Calculated properties

r2SCAN meta-GGA run on Cu6InO8 (Fm-3m) finished: rms displacement along one axis at 298 K (Cu) = 0.074 Å, rms displacement along one axis at 298 K (In) = 0.066 Å, rms displacement along one axis at 298 K (O) = 0.080 Å
r2SCAN meta-GGA run on GaInAg2O4 (P-3m1) finished: rms displacement along one axis at 298 K (Ag) = 0.104 Å, rms displacement along one axis at 298 K (In) = 0.073 Å, rms displacement along one axis at 298 K (Ga) = 0.075 Å, rms displacement along one axis at 298 K (O) = 0.081 Å